Calculated properties

Al6WO12 (R-3) was studied in Boltzmann equation in r2SCAN, where its share of the lattice thermal conductivity that is tunnelling between modes at 300 K by the Boltzmann equation in r2SCAN equals 6.21 %, its ratio of the best direction's lattice thermal conductivity to the worst's at 300 K by the Boltzmann equation in r2SCAN equals 1.13, its lattice thermal conductivity in r2SCAN at 300 K in the worst direction equals 13.1 W/(m K), its mean width of the phonons, as a share of their frequency, at 300 K by the Boltzmann equation in r2SCAN equals 0.80 % and its mean lattice thermal conductivity at 300 K by the Boltzmann equation in r2SCAN equals 14.28 W/(m K).

Within Boltzmann equation in r2SCAN, NaAgZn4Sc2O8 (P63/mmc) is found to have a share of the lattice thermal conductivity that is tunnelling between modes at 300 K by the Boltzmann equation in r2SCAN of 2.89 %, a mean width of the phonons, as a share of their frequency, in r2SCAN at 300 K of 1.4 % and a mean lattice thermal conductivity at 300 K by the Boltzmann equation in r2SCAN of 11.10 W/(m K).

Within Boltzmann equation in r2SCAN+rVV10, Tb₄FeCr₃O₁₂ (P2₁/c) is found to have a share of the lattice thermal conductivity that is tunnelling between modes at 300 K by the Boltzmann equation in r2SCAN of 8.73 % and a mean width of the phonons, as a share of their frequency, at 300 K by the Boltzmann equation in r2SCAN of 1.67 %.

Within Boltzmann equation in r2SCAN, LiBe₂AlGe₄S₈Cl₈ (C2) is found to have a share of the lattice thermal conductivity that is tunnelling between modes at 300 K by the Boltzmann equation in r2SCAN of 30.00 %, a ratio of the best direction's lattice thermal conductivity to the worst's at 300 K by the Boltzmann equation in r2SCAN of 1.45, a lattice thermal conductivity in its worst direction at 300 K by the Boltzmann equation in r2SCAN of 0.49 W/(m K), a mean width of the phonons, as a share of their frequency, at 300 K by the Boltzmann equation in r2SCAN of 2.40 % and a mean lattice thermal conductivity in r2SCAN at 300 K of 0.63 W/(m K).

Within Boltzmann equation in r2SCAN, La₄Ga₆O₁₅ (Ima2) is found to have a share of the lattice thermal conductivity that is tunnelling between modes at 300 K by the Boltzmann equation in r2SCAN of 55.43 % and a mean width of the phonons, as a share of their frequency, in r2SCAN at 300 K of 4.8 %.

Within Boltzmann equation in r2SCAN, YTa₃O₉ (P2₁/m) is found to have a share of the lattice thermal conductivity that is tunnelling between modes at 300 K by the Boltzmann equation in r2SCAN of 10.06 %, a ratio of the best direction's lattice thermal conductivity to the worst's at 300 K by the Boltzmann equation in r2SCAN of 1.86, a lattice thermal conductivity in its worst direction at 300 K by the Boltzmann equation in r2SCAN of 4.40 W/(m K), a mean width of the phonons, as a share of their frequency, at 300 K by the Boltzmann equation in r2SCAN of 2.21 % and a mean lattice thermal conductivity at 300 K by the Boltzmann equation in r2SCAN of 5.87 W/(m K).

When ZrSiO4 (zircon, I41/amd) is measured, the thermal conductivity is 0.05 W/(cm K) (ceramic). reidite (ZrSiO₄) was studied in Boltzmann equation in r2SCAN, where its share of the lattice thermal conductivity that is tunnelling between modes at 300 K by the Boltzmann equation in r2SCAN equals 2.03 %, its ratio of the best direction's lattice thermal conductivity to the worst's at 300 K by the Boltzmann equation in r2SCAN equals 1.50, its lattice thermal conductivity in its worst direction at 300 K by the Boltzmann equation in r2SCAN equals 12.13 W/(m K), its mean width of the phonons, as a share of their frequency, in r2SCAN at 300 K equals 0.8 % and its mean lattice thermal conductivity in r2SCAN at 300 K equals 16.21 W/(m K).

Measurements on BeO (wurtzite, P63mc) find a thermal conductivity of 250 W/(m K) (ceramic). BeO (P63mc) was studied in Boltzmann equation in r2SCAN, where its share of the lattice thermal conductivity that is tunnelling between modes at 300 K by the Boltzmann equation in r2SCAN equals 0.17 %, its ratio of the best direction's lattice thermal conductivity to the worst's at 300 K by the Boltzmann equation in r2SCAN equals 1.32, its lattice thermal conductivity in its worst direction at 300 K by the Boltzmann equation in r2SCAN equals 257.29 W/(m K), its mean width of the phonons, as a share of their frequency, at 300 K by the Boltzmann equation in r2SCAN equals 0.18 % and its mean lattice thermal conductivity in r2SCAN at 300 K equals 312.0 W/(m K).